Simulation summary

BN (P63mc), extrinsic-type stacking fault on the (0001) plane
functional: LDA on r²SCAN geometries
potential energy offset for electrons across the fault, cation-face side minus anion-face side: -0.113 eV

AlN (P63mc), I1-type BSF on (0001), 2% biaxial tensile strain in the plane
functional: PBEsol on r²SCAN geometries
potential energy offset for electrons across the fault, cation-face side minus anion-face side: -0.347 eV

BeO (P63mc), I1 stacking fault on (0001), under 2% tensile biaxial strain in the plane
functional: HSE06 on r²SCAN geometries
potential energy offset for electrons across the fault, cation-face side minus anion-face side: -0.166 eV

GaN (P63mc), I2 stacking fault on (0001), under 2% compressive biaxial strain in the plane
functional: LDA on r²SCAN geometries
potential energy offset for electrons across the fault, cation-face side minus anion-face side: -0.118 eV

SiC (P63mc), (4,2) single Shockley-type stacking fault on (0001), 6H polytype, Zhdanov symbol read towards the Si-terminated face, in-plane biaxial strain of −2% (compressive)
functional: PBEsol on r²SCAN geometries
potential energy offset for electrons across the fault, cation-face side minus anion-face side: 0.000 eV

CdTe (F-43m), coherent twin boundary with (111) as the twin plane, rotational twin, εxx = εyy = +2% (x, y in the twin plane)
functional: LDA on r²SCAN geometries
potential energy offset for electrons across the fault, cation-face side minus anion-face side: 0.010 eV

AlAs (F-43m), coherent twin boundary on (111), a rotation twin, under 3% tensile strain along the plane's normal, counting the work against that constant stress
functional: HSE06 on r²SCAN geometries
potential energy offset for electrons across the fault, cation-face side minus anion-face side: 0.019 eV